First-principles data

We ran PBEsol on the band of the O-H stretch of hydrogen-bonded OH bonded to Si (one mode per cell) at the reacting site before the step Hf-O-H* + Hf(NMe2)4 → Hf-O-Hf(NMe2)3* + HNMe2 (earlier: HfCl4 binds at O-H and loses Cl as HCl, then H2O replaces the grafted group's Cl with OH, releasing HCl (three times)) on α-cristobalite SiO2(101) with 4.9 single silanols per nm² (1.6 nm² cell) (remark: not checked against measurements; rough, from few k-points) and found that its IR intensity per cell summed over both in-plane directions is 1700 km/mol. We ran ωB97M-V//ωB97X-D3(BJ) on the gas-phase addition Mo((CH3)3CN)2Cl2 + Si2H6 → Mo(SiH3NC(CH3)3)((CH3)3CN)(SiH3)Cl2 (remark: not checked against measurements) and found that its enthalpy barrier at 298 K with respect to the free reactants on the singlet potential energy surface is 103.5 kJ/mol.